Simulation summary

According to r2SCAN meta-GGA, a (110)-oriented orthorhombic MgBeSe2 surface in Pna21 has a surface energy of 0.4 J/m2. According to r²SCAN+rVV10, a (010)-oriented M-gadolinium niobate surface has an ionization energy of 7.7 eV. At the r2SCAN meta-GGA level, monoclinic Mo32C15 in P2 (NSP calculation) shows a density of 9.14 g/cm³, a cohesive energy of 6.38 eV/atom and a states at Fermi level of 0.509 per eV per atom. At the r2SCAN meta-GGA level, orthorhombic Sc3CuGa2 in Cmcm (remark: the magnetic order is undecided) shows a net magnetic moment of 0.0 μB/atom. At the r2SCAN meta-GGA level, rhombohedral HgInAsSe in R3m shows a density of 6.72 g/cm³, an energy above competing phases of 12 meV/atom and a cohesive energy of 2.41 eV/atom. At the r2SCAN meta-GGA level, a (10-10)-oriented rhombohedral LiCuTa2O6 surface in R3 shows a surface energy of 1.1 J/m2. At the HSE06+D3 level, rhombohedral tungsten disulfide in R3m shows a theoretical least direct gap of 2.50 eV, a density of 8.21 g/cm³ and an energy above competing phases of -910 meV/atom. When it is measured, the smallest direct gap is 2.06 eV (3R, 77 K, A exciton transition energy, exciton binding not added) and the density is 7.73 g/cm³ (3R). According to r2SCAN meta-GGA, a (100)-oriented orthorhombic Mg2VN3 surface in Cmc21 has an ionization energy of 4.4 eV. According to r²SCAN+rVV10, a (102)-oriented tetragonal La4Pd3Bi8 surface in P-4m2 has a surface energy of 0.9 J/m2. At the HSE06 with spin-orbit coupling level, Li2TeCl6 in P321 shows an excess of the least direct gap over the band gap by HSE06 with spin-orbit coupling of 0.00 eV and a narrowing of HSE06's band gap by spin-orbit coupling of 0.44 eV. According to r²SCAN+rVV10, BaSrHfSnO6 in F-43m has a net magnetic moment of 0.0 μB/atom. At the HSE06 hybrid DFT level, trigonal Bi3Te2S in P-3m1 shows a theoretical least direct gap of 0.16 eV and a theoretical band gap with spin-orbit coupling of 0.06 eV. According to r2SCAN meta-GGA, Ta4BeAl in P4/mcc has a theoretical band gap of 0.0 eV. According to HSE06 hybrid DFT, CsBiNb2O7 in Pmc21 has a theoretical band gap of 4.0 eV. At the r²SCAN+rVV10 level, LiVMoO6 in Cm shows a density of 4.05 g/cm³, an energy above competing phases of 9 meV/atom and a cohesive energy of 5.64 eV/atom. According to r2SCAN meta-GGA, NaCl-type rhodium monohydride (NSP calculation) has a shear modulus of 48.8 GPa and a Young's modulus of 137 GPa. According to the study of adsorption in HSE06+D4 (starting from r²SCAN's structures), a (001)-oriented tetragonal Ba2Nb5O9 surface in P4/mmm has an adsorption energy of H by HSE06+D4 of -0.01 eV. According to r²SCAN+rVV10, orthorhombic tin monoxide in Pmn21 has a net magnetic moment of 0.0 μB/atom. At the HSE06 hybrid DFT level, γ-tin nitride shows a theoretical least direct gap of 1.71 eV. In experiments on it, the band gap is 1.6 eV (γ, spinel, direct, approximate). At the r2SCAN meta-GGA level, a (10-10)-oriented hexagonal Mo9Se11 surface in P63/m shows an adsorption energy of H by r2SCAN of -0.02 eV, an adsorption energy of S by r2SCAN of -0.07 eV and an adsorption energy of H less that of S by r2SCAN of 0.05 eV. According to the study of doping limits (r²SCAN+rVV10, against HSE06's band edges), Cu2ZnSnTeSe3 in Cm has a n-type doping limit below the conduction-band bottom of 0.26 eV and a p-type doping limit above the valence-band top of -0.14 eV. According to r²SCAN+rVV10, with faces that a learned potential relaxed and DFT didn't, cubic AsTe in Fm-3m has a formation energy of a 5 nm particle, from slabs that a learned potential relaxed and DFT didn't of 0.194 eV per atom. At the r2SCAN meta-GGA level, orthorhombic thallium(I) orthovanadate in Imm2 shows an electronic permittivity by r2SCAN of 5.49. According to G0W0 from r²SCAN (with r²SCAN's spin-orbit coupling added), trigonal K2Pb2Ge2O7 in P-3 has a theoretical least direct gap by G0W0 with spin-orbit coupling of 5.20 eV and a theoretical excess of the least direct gap over the band gap by G0W0 with spin-orbit coupling of 0.26 eV.